DFT results

Task: estimate the r²SCAN ΔSCF on r²SCAN+rVV10 geometries result for a surface Ni atom (bonded to H and 4 Si, and to Al of the adsorbate; 0.1 Å above the adsorbate-free surface's top heavy atom) beside reacted AlH3(NMe3) (split into C3H11AlN (on Ni and Si) and H (on Si)) on clean NiSi(010) surface (indexed in Pnma with b as the shortest axis) (surface coverage 0.89 nm⁻²) (remark: its lab check passed, but had no case like this; the thin slab distorts; the surface is metastable, as it has a lower form; other products may be lower).
Answer: Ni 2p3/2 binding energy shift relative to the substrate peak -0.17 eV, initial-state component of the Ni 2p3/2 binding energy shift with respect to the substrate line -0.19 eV and final-state (screening) contribution to the Ni 2p3/2 binding energy shift from the substrate line 0.02 eV

Q: What does r²SCAN ΔSCF on r²SCAN+rVV10 geometries give for a Ni atom (bonded to 4 P) of gaseous tetrakis(trifluorophosphine)nickel (Ni(PF3)4) (gas phase, single molecule) (remark: its lab check passed, but lacked some of these elements; less sure for a transition metal in a compound)?
A: The Ni 2p3/2 core-level shift with respect to Ni bound to 4 C atoms in gaseous Ni(CO)4 is 0.22 eV, the ΔBE_initial(Ni 2p3/2) vs. Ni bonded to 4 C in Ni(CO)4(g) is -0.01 eV and the Ni 2p3/2 BE shift due to final-state effects, referenced to Ni with 4 bonded C neighbors in Ni(CO)4 vapor is 0.23 eV.

Task: estimate the PBEsol ΔSCF on r²SCAN+rVV10 geometries result for a Ni atom (in C3NiO3; bonded to 3 C, and to 2 Ni and Al of the surface) of reacted Ni(CO)4 (split into C3NiO3 (on Al and Ni) and CO (on Ni)) on bare NiAl(110) surface (surface coverage 1.08 nm⁻²) (remark: not checked against measurements; other products may be lower; less sure for a transition metal in a compound).
Answer: Ni 2p3/2 CLS relative to Ni coordinated to 4 C in an isolated Ni(CO)4 molecule, with the pre-adsorption surface work function added -3.21 eV

Task: estimate the HSE06 ΔSCF on r²SCAN+rVV10 geometries result for a Ni atom (bonded to 2 O and 2 N) of gaseous bis(1-dimethylamino-2-methyl-2-propoxo)nickel (Ni(dmamp)2) (gas phase, single molecule) (remark: its lab check passed, but lacked some of these elements; functionals disagree widely; less sure for a transition metal in a compound).
Answer: Ni 2p3/2 core-level shift with respect to Ni bound to 4 C atoms in gaseous Ni(CO)4 -1.67 eV